When MgCu₂TiO₄ in C2/m (+3% biaxial (100) strain at constant perpendicular cell length) is calculated with LDA, the computed Eg is 0.92 eV. When HfW₂VO₈ in P2/m (using the HfW₂NbO₈ cell parameters) is calculated with GGA-PBE, the computed Eg is 0.00 eV. We ran GGA-PBEsol on NbWSi₄ in C2/m (-3% biaxial strain parallel to (001)) and found that its computed Eg is 0.00 eV. When ZrRuN2 in R-3m (-1.5% uniaxial strain along [11-20]) is calculated with HSE06@PBE, the computed Eg is 1.53 eV. We ran GGA-PBE on SnO2 in P42/nmc and found that its computed Eg is 0.98 eV. In experiments on SnO2 (rutile, P42/mnm), the band gap is 3.7 eV (0 K). We ran LDA on AuCuSn₂ in P3̄m1 (-1.5% strain applied along the [11̄00] axis) and found that its computed Eg is 0.00 eV. We ran GGA-PBEsol on elpasolite Rb₂KVF₆ (-1.2% strain applied along the [111] axis) and found that its computed Eg is 0.00 eV. We ran PBE+D3(BJ) on BaGa₂As₂ in P2₁/c (1.5 GPa) and found that its computed Eg is 1.13 eV. When Li2TaNbO6 in R3 is calculated with GW (G0W0 from PBE), the computed Eg is 5.05 eV. We ran PBEsol+SOC on hcp Ag in P63/mmc and found that its computed Eg is 0.00 eV. In experiments on Ag (Fm-3m), the band gap is 0 eV (a metal, no gap). We ran PBE+D3(BJ) on chalcopyrite LiInTe2 in I-42d and found that its computed Eg is 1.47 eV. In experiments on it, the band gap is 1.46 eV (chalcopyrite). We ran PBEsol+D3(BJ) on zinc-blende ZnSe (+2% biaxial strain parallel to (111)) and found that its computed Eg is 1.28 eV. In experiments on unstrained ZnSe (zincblende, F-43m), the band gap is 2.7 eV (298 K). When beryllium chloride in Ibam (using the BeBr₂ cell parameters) is calculated with HSE06@PBE, the computed Eg is 7.62 eV. We ran GGA-PBE on CoNiSi₄ in C2/m (-1.5% biaxial strain parallel to (010)) and found that its computed Eg is 0.00 eV. We ran GGA-PBE on In4GaBi5 in R3m (+1.5% biaxial strain in the (0001) plane) and found that its computed Eg is 0.00 eV. When Hf₂CrN₃ in C2/m (atomic ordering with Immm symmetry) is calculated with GGA-PBEsol, the computed Eg is 0.00 eV. When InAuO in Pma2 is calculated with r2SCAN+rVV10, the computed Eg is 0.00 eV. When Na₂LiS₃ in Amm2 (3 GPa) is calculated with SCAN, the computed Eg is 0.72 eV. When K₃W₄N₁₂ in Im3̄m (8 GPa) is calculated with r²SCAN, the computed Eg is 0.00 eV. When Na3Li3P2 in P3m1 is calculated with GW (G0W0 from PBEsol), the computed Eg is 1.74 eV. When CaCd2Sb2 in P-3m1 is calculated with r²SCAN, the computed Eg is 0.50 eV. We ran HSEsol on ordered Ga₀.₈Al₀.₂As in I4̄m2 and found that its computed Eg is 1.19 eV. When Ga0.8Al0.2As (alloy, F-43m) is measured, the band gap is 1.7 eV (film, host layers of quantum well solar cell). We ran BLYP on Hg₃S₂Se in P3m1 and found that its computed Eg is 0.00 eV. We ran PBE0@PBE on LaLi₂InO₄ in C2/m (10 GPa) and found that its computed Eg is 4.75 eV.